reaction B2H6(g) + e⁻ → BH3⁺(g) + BH3(g) + 2e⁻ by r2SCAN-D4//ωB97X-D3(BJ) (remark: not checked against measurements) -> thermochemical threshold energy at 0 K 13.54 eV
gas-phase ion-pair formation e⁻ + BH2(SiMe3) → BH(SiMe3)⁺ + H⁻ + e⁻ by PBE0-D3(BJ)//ωB97X-D3(BJ) (remark: not checked against measurements) -> thermochemical threshold energy at 0 K 10.49 eV
gas-phase DEA reaction PtO3 + e⁻ → PtO2 + O⁻ by CCSD(T)//ωB97X-D3(BJ) (remark: not checked against measurements; some of this molecule's thresholds have a large triples correction) -> thermochemical threshold energy at 0 K 0.64 eV
the gas-phase ion-pair formation e⁻ + Si(tBu)F2 → SiF2⁻ + tBu⁺ + e⁻ by B2GP-PLYP-D3(BJ)//ωB97X-D3(BJ) (remark: not checked against measurements) -> thermochemical threshold energy at 0 K 7.87 eV
the gas-phase dissociative electron attachment e⁻ + BH2(OMe) → BH(OMe) + H⁻ by r2SCAN-D4//ωB97X-D3(BJ) (remark: not checked against measurements) -> thermochemical threshold energy at 0 K 3.54 eV
the gas-phase dissociative electron attachment e⁻ + Hf(iPr)Cl3 → HfCl3 + iPr⁻ by r2SCAN-D4//ωB97X-D3(BJ) (remark: not checked against measurements) -> thermochemical threshold energy at 0 K 3.23 eV
gas-phase ion-pair formation e⁻ + CH2(SiMe3)2 → CH2SiMe3⁻ + SiMe3⁺ + e⁻, parent molecule: bis(trimethylsilyl)methane by PBE0-D3(BJ)//ωB97X-D3(BJ) (remark: not checked against measurements) -> thermochemical threshold energy at 0 K 9.30 eV
e + Sb(NH2)2 → NH2 + Sb(NH2)+ + 2e (dissociative ionization, gas phase) by r2SCAN-D4//ωB97X-D3(BJ) (remark: not checked against measurements) -> thermochemical threshold energy at 0 K 9.89 eV
H-loss channel forming PH(NCO)⁻ in DEA to gaseous PH2(NCO) by PBE0-D3(BJ)//ωB97X-D3(BJ) (remark: not checked against measurements) -> thermochemical threshold energy at 0 K 1.63 eV
gas-phase ion-pair formation e⁻ + GaBr3(thf) → GaBr2(thf)⁺ + Br⁻ + e⁻, thf: tetrahydrofuran by ωB97M-V//ωB97X-D3(BJ) (remark: not checked against measurements) -> thermochemical threshold energy at 0 K 6.74 eV
gas-phase dissociative ionization e⁻ + MoCl2(OMe) → MoCl(OMe) + Cl⁺ + 2 e⁻ by ωB97M-V//ωB97X-D3(BJ) (remark: not checked against measurements) -> thermochemical threshold energy at 0 K 17.21 eV
the gas-phase dissociative electron attachment e⁻ + POF2 → PF2 + O⁻ by CCSD(T)//ωB97X-D3(BJ) (remark: not checked against measurements) -> thermochemical threshold energy at 0 K 3.71 eV
gas-phase dissociative ionization e⁻ + Ru(allyl)2(CO) → Ru(allyl)2 + CO⁺ + 2 e⁻ by r2SCAN-D4//ωB97X-D3(BJ) (remark: not checked against measurements; a ground state's spin is unsure) -> thermochemical threshold energy at 0 K 16.06 eV
SiCl2 + O⁺ + 2e⁻ channel in the electron ionization of gas-phase SiOCl2 by r2SCAN-D4//ωB97X-D3(BJ) (remark: not checked against measurements) -> thermochemical threshold energy at 0 K 19.31 eV
gas-phase dissociative electron attachment e⁻ + AlMe3(SMe2) → AlMe2(SMe2) + CH3⁻ by CCSD(T)//ωB97X-D3(BJ) (remark: not checked against measurements) -> thermochemical threshold energy at 0 K 3.54 eV
gas-phase electron-impact dissociative ionization e + SiFClI2 → SiClI2⁺ + F + 2e by CCSD(T)//ωB97X-D3(BJ) (remark: not checked against measurements) -> thermochemical threshold energy at 0 K 13.70 eV
dipolar dissociation (DD) channel e⁻ + HfCl(NH3) → Cl⁻ + [Hf(NH3)]⁺ + e⁻ (gas phase) by B2GP-PLYP-D3(BJ)//ωB97X-D3(BJ) (remark: not checked against measurements; spin-contaminated) -> thermochemical threshold energy at 0 K 7.43 eV
gas-phase DEA reaction CH2ClCH2Cl + e⁻ → CH2ClCHCl + H⁻, parent molecule: 1,2-dichloroethane by ωB97M-V//ωB97X-D3(BJ) (remark: not checked against measurements) -> thermochemical threshold energy at 0 K 3.34 eV
gas-phase DEA reaction RhHCl2 + e⁻ → RhCl2 + H⁻ by PBE0-D3(BJ)//ωB97X-D3(BJ) (remark: not checked against measurements; a ground state's spin is unsure) -> thermochemical threshold energy at 0 K 1.68 eV
gas-phase dissociative electron attachment e⁻ + ScCl2(NHMe) → ScCl2⁻ + NHMe by B2GP-PLYP-D3(BJ)//ωB97X-D3(BJ) (remark: not checked against measurements) -> thermochemical threshold energy at 0 K 2.67 eV
gas-phase ion-pair formation e⁻ + 1,3-C4H6 → CH2CHCHCH⁺ (rearranged) + H⁻ + e⁻, parent molecule: 1,3-butadiene by B2GP-PLYP-D3(BJ)//ωB97X-D3(BJ) (remark: not checked against measurements) -> thermochemical threshold energy at 0 K 11.12 eV
gas-phase ion-pair formation e⁻ + BMe2(StBu) → BMe2⁺ + StBu⁻ + e⁻ by PBE0-D3(BJ)//ωB97X-D3(BJ) (remark: not checked against measurements) -> thermochemical threshold energy at 0 K 8.56 eV
the gas-phase dissociative ionization e⁻ + RuH(PF3)4 → Ru(PF3)4⁺ + H + 2 e⁻ by PBE0-D3(BJ)//ωB97X-D3(BJ) (remark: not checked against measurements) -> thermochemical threshold energy at 0 K 10.16 eV
F-loss channel forming WF4⁻ in DEA to gaseous WF5 by B2GP-PLYP-D3(BJ)//ωB97X-D3(BJ) (remark: not checked against measurements) -> thermochemical threshold energy at 0 K 2.65 eV